DFT results

| crystal | symmetry | system | method | remark | calculated band gap [eV] | measured |
|---|---|---|---|---|---|---|
| Hf$_2$CuAl$_3$ | Cm | (001)-plane biaxial strain: -3%, cell clamped out of plane | DFT (PBEsol) | - | 0.0 | - |
| IrCoGe2 | P21 | - | r2SCAN meta-GGA | - | 0.0 | - |
| cristobalite-like GeSe$_2$ | I$\bar{4}$2d | - | HSE06 hybrid DFT | - | 2.2 | GeSe2 (amorphous): optical gap 2.25 eV |
| WSSe | - | sheet | HSEsol | - | 2.4 | - |
| Cd3PbSe4 | Amm2 | - | PBEsol+D3(BJ) | doubtful: the gap is so narrow that the bands may be crossed or inverted | 0.1 | - |
| BaTaSbO$_6$ | F$\bar{4}$3m | in the SrTaSbO$_6$ lattice | DFT (PBE) | - | 2.8 | - |
| CdHgZn$_2$S$_4$ | P3m1 | P3m1 configuration, 10% heteroatomic pairs | HSE06@PBE | - | 1.3 | - |
| YGaAl$_4$N$_6$ | Cm | (001) in-plane biaxial strain of +0.5% | rev-vdW-DF2 | - | 2.7 | - |